PuBrF$_2$ (Cmcm) by r2SCAN shifted to the HSE06 gap -> RI at 589 nm (along a) 1.82, n$_b$(589 nm) 1.97, n (E ∥ c, λ = 589 nm) 1.74
CsScNpS5 (Cmcm) by r2SCAN+rVV10 shifted to the HSE06 gap -> RI at 589 nm (along a) 2.69, n$_b$(589 nm) 2.48, n (E ∥ c, λ = 589 nm) 2.88
C$_6$H$_{12}$O$_4$·H$_2$O (C2) by r2SCAN+rVV10 shifted to the HSE06 gap -> 589 nm refractive index along an indicatrix axis inclined at 41° to a 1.56, n$_b$(589 nm) 1.57, principal refractive index at 589 nm (axis inclined 28° to c) 1.59
Bi$_2$ZnF$_{12}$ (P$\bar{1}$) by r2SCAN+rVV10 shifted to the HSE06 gap -> principal refractive index at 589 nm (axis inclined 30° to c) 1.66, principal refractive index at 589 nm (12° from b) 1.67, 589 nm refractive index along an indicatrix axis inclined at 42° to a 1.68
CuFeCrO$_4$ (P4$_1$22) by r2SCAN+U shifted to the HSE06 gap -> RI at 589 nm (polarization ⊥ c) 2.24, n (E ∥ c, λ = 589 nm) 2.12
LaTcO4Cl (C2/m) by r2SCAN shifted to the HSE06 gap -> n$_b$(589 nm) 1.88, 589 nm refractive index along an indicatrix axis inclined at 10° to a 2.02, principal refractive index at 589 nm (axis inclined 24° to c) 2.07
LiAc2USe6 (R3) by r2SCAN+rVV10 shifted to the HSE06 gap -> RI at 589 nm (polarization ⊥ c) 2.87, n (E ∥ c, λ = 589 nm) 2.82
EuBiW$_2$O$_9$ (Pnma) by r2SCAN shifted to the HSE06 gap -> RI at 589 nm (along a) 2.08, n$_b$(589 nm) 2.16, n (E ∥ c, λ = 589 nm) 2.08
Pt$_3$P$_2$S$_8$ (P$\bar{3}$m1) by r2SCAN+rVV10 shifted to the HSE06 gap -> RI at 589 nm (polarization ⊥ c) 2.62, n (E ∥ c, λ = 589 nm) 2.77
Li$_2$Tl$_2$PuS$_4$ (C2/m) by r2SCAN shifted to the HSE06 gap -> principal refractive index at 589 nm (axis inclined 10° to c) 2.83, n$_b$(589 nm) 3.16, n (λ = 589 nm, E nearly ⊥ bc) 3.10
Na3Mn3GeO8 (C2/m) by r2SCAN+U shifted to the HSE06 gap -> 589 nm refractive index along an indicatrix axis inclined at 58° to a 1.76, principal refractive index at 589 nm (axis inclined 26° to c) 1.98, n(589 nm, E nearly ⊥ ac) 2.14
melanothallite (Cu$_2$OCl$_2$) by r2SCAN shifted to the HSE06 gap -> RI at 589 nm (along a) 2.07, n$_b$(589 nm) 2.23, n (E ∥ c, λ = 589 nm) 2.25
C$_{11}$H$_{14}$N$_2$O$_4$S (P2$_1$) by r2SCAN+rVV10 shifted to the HSE06 gap -> 589 nm refractive index along an indicatrix axis inclined at 28° to a 1.69, n$_b$(589 nm) 1.69, principal refractive index at 589 nm (axis inclined 19° to c) 1.91
Fr2K2OI2 (I4/mmm) by r2SCAN+rVV10 shifted to the HSE06 gap -> RI at 589 nm (polarization ⊥ c) 1.79, n (E ∥ c, λ = 589 nm) 1.96
Zr$_3$Pd$_4$Bi$_4$ (I$\bar{4}$2m) by r2SCAN shifted to the HSE06 gap -> RI at 589 nm (polarization ⊥ c) 5.40, n (E ∥ c, λ = 589 nm) 4.25
Cs$_2$VI$_2$Cl$_4$ (Immm) by r2SCAN+U+rVV10 shifted to the HSE06 gap -> RI at 589 nm (along a) 1.74, n$_b$(589 nm) 1.82, n (E ∥ c, λ = 589 nm) 1.58
Rb3Ti2Cl9 (Cmc21) by r2SCAN+U+rVV10 shifted to the HSE06 gap -> RI at 589 nm (along a) 1.82, n$_b$(589 nm) 1.80, n (E ∥ c, λ = 589 nm) 1.85
AgCoSe2 (R-3m) by r2SCAN shifted to the HSE06 gap -> RI at 589 nm (polarization ⊥ c) 4.48, n (E ∥ c, λ = 589 nm) 4.74
Ca$_2$Cu$_3$O$_4$Br$_2$ (I4/mmm) by r2SCAN shifted to the HSE06 gap -> RI at 589 nm (polarization ⊥ c) 2.26, n (E ∥ c, λ = 589 nm) 1.82
Ba$_5$Nd$_8$Mn$_4$O$_{21}$ (I4/m) by r2SCAN+U shifted to the HSE06 gap -> RI at 589 nm (polarization ⊥ c) 2.08, n (E ∥ c, λ = 589 nm) 2.04
Gd$_2$NiO$_4$ (I4/mmm) by r2SCAN+U shifted to the HSE06 gap -> RI at 589 nm (polarization ⊥ c) 2.18, n (E ∥ c, λ = 589 nm) 2.28
RbGdMnO$_3$ (Cmcm) by r2SCAN+U shifted to the HSE06 gap -> RI at 589 nm (along a) 1.94, n$_b$(589 nm) 1.83, n (E ∥ c, λ = 589 nm) 1.93
KPO3NH3 (P21/c) by r2SCAN shifted to the HSE06 gap -> n$_b$(589 nm) 1.50, n (λ = 589 nm, E nearly ⊥ ab) 1.54, 589 nm refractive index along an indicatrix axis inclined at 4° to a 1.54
CuSnF$_6$ (P$\bar{1}$) by r2SCAN shifted to the HSE06 gap -> 589 nm refractive index along an indicatrix axis inclined at 50° to a 1.46, principal refractive index at 589 nm (35° from b) 1.48, principal refractive index at 589 nm (axis inclined 55° to c) 1.49
Tl$_3$LaTm$_2$Se$_6$ (C2/m) by r2SCAN+rVV10 shifted to the HSE06 gap -> RI at 589 nm (along a) 2.95, n$_b$(589 nm) 2.95, index of refraction at 589 nm for light polarized perpendicular to the ab-plane 3.07
GaV$_2$O$_5$ (C2/c) by r2SCAN+U shifted to the HSE06 gap -> n (λ = 589 nm, E nearly ⊥ ab) 2.17, n$_b$(589 nm) 3.44, 589 nm refractive index along an indicatrix axis inclined at 5° to a 3.60
C$_{16}$H$_{12}$N$_4$S$_2$ (P$\bar{1}$) by r2SCAN+rVV10 shifted to the HSE06 gap -> 589 nm refractive index along an indicatrix axis inclined at 31° to a 1.70, principal refractive index at 589 nm (23° from b) 2.28, principal refractive index at 589 nm (axis inclined 32° to c) 2.45
NaLaP4O12 (P21/c) by r2SCAN shifted to the HSE06 gap -> n$_b$(589 nm) 1.58, RI at 589 nm (along a) 1.59, index of refraction at 589 nm for light polarized perpendicular to the ab-plane 1.61
Fr2Ga2As2Se (C2/m) by r2SCAN+rVV10 shifted to the HSE06 gap -> n (λ = 589 nm, E nearly ⊥ ab) 3.00, 589 nm refractive index along an indicatrix axis inclined at 9° to a 3.37, n$_b$(589 nm) 3.38
AuCrSe2 (R-3m) by r2SCAN shifted to the HSE06 gap -> RI at 589 nm (polarization ⊥ c) 3.86, n (E ∥ c, λ = 589 nm) 3.71
Ge$_2$WF$_8$ (P$\bar{1}$) by r2SCAN+U+rVV10 shifted to the HSE06 gap -> 589 nm refractive index along an indicatrix axis inclined at 22° to a 1.72, principal refractive index at 589 nm (36° from b) 1.76, principal refractive index at 589 nm (axis inclined 35° to c) 1.81
CsK$_2$Sn$_2$Br$_7$ (Imm2) by r2SCAN+rVV10 shifted to the HSE06 gap -> RI at 589 nm (along a) 2.66, n$_b$(589 nm) 2.18, n (E ∥ c, λ = 589 nm) 2.05